| compound | space group | system | functional | remark | calculated electronic band gap [eV] | observed |
|---|---|---|---|---|---|---|
| rhombohedral Pb4Se5Sn | R-3m | +2.4% [1-100] uniaxial strain | OFR2 | doubtful: the gap is so narrow that the bands may be crossed or inverted | 0.11 | - |
| Sr2SnF8 | C2/m | - | DD-r²SCANH | - | 10.17 | - |
| tetragonal As4GaIn5P2 | P4mm | at 3 GPa | HSE06 hybrid DFT | - | 0.00 | - |
| CuAl5Se8 | F-43m | on the lattice of CuCr5Se8 | M06-SX | - | 2.12 | - |
| orthorhombic LuNO2Si | Imma | - | PBE0 | - | 4.42 | - |
| CaLi4Sb2 | R-3m | - | DFT (PBEsol) | - | 0.64 | - |
| monoclinic MoO5Sr2 | C2 | using the Ca2MoO5 cell parameters | r2SCAN meta-GGA | - | 3.16 | - |
| chalcopyrite CdSnP2 | I-42d | - | PBEsol0 | - | 1.66 | band gap = 1.17 eV (chalcopyrite, 298 K, direct) |
| BeMg2SeTe2 | Imm2 | +2.4% biaxial strain in the (010) plane, other dimensions held | HSEsol | - | 2.52 | - |
| tetragonal Pb3S2Te4Zn3 | P4mm | using the Pb3Cd3S2Te4 cell parameters | HSE06 hybrid DFT | - | 0.00 | - |
| HfPt2S2Se4 | Cm | - | DFT-LDA | - | 0.19 | - |
| tetragonal CrO2S3Sb2 | I4/mmm | spin-paired calculation | rev-vdW-DF2 | - | 0.00 | - |
| monoclinic Mo2ReS8Sn | Pm | - | rVV10 | - | 0.00 | - |
| tetragonal Al2Fe2Hf2PdRh | P-4m2 | - | DFT-LDA | - | 0.00 | - |
| tetragonal Al2Se3 | I41md | - | DFT (PBEsol) | - | 2.38 | Al2Se3 (defect wurtzite, P63mc): band gap = 3.1 eV (300 K) |
| monoclinic BeMg3S6Zn2 | Cm | - | HSE06 hybrid DFT | - | 4.26 | - |
| monoclinic In2Se3Zr | P21/m | - | DFT (PBEsol) | - | 0.00 | - |
| AlTeF | P-1 | - | HSE06+D3(BJ) | - | 2.68 | - |
| monoclinic Br4InNa2Tl | P2/m | ordering with P2/m symmetry, 46% of pairs unlike | OFR2 | - | 2.55 | - |
| orthorhombic Ag7Al | Pmmm | - | HSE12s | - | 0.00 | - |
| monoclinic AgCu2Pt | P2/c | -1% isotropic strain within the (001) plane | r2SCAN meta-GGA | - | 0.00 | - |
| orthorhombic PdS2Tl2 | Cmc21 | - | PBE0 | - | 1.08 | - |
| triclinic C8H24N6NiO4 | P-1 | - | HSE06 hybrid DFT | - | 3.64 | - |
| LiScO2 | R-3m | - | B3LYP | - | 5.77 | - |